{"formula": "SnSi3C2Ge2", "sg": "P3m1", "xc": "PET-MAD-S 1.6 (machine-learned potential)", "incompressibility [GPa]": 107}